Q: What does rev-vdW-DF2 give for the reaction NO* → N* + O* on Pt(111)?
A: The breaking N-O bond distance at the TS is 1.86 angstrom, the absolute value of the transition-state imaginary frequency, frozen slab is 332 1/cm, the net Bader charge of the adsorbate at the transition state is -0.90 e and the zero-point energy correction to the forward activation energy is -0.05 eV.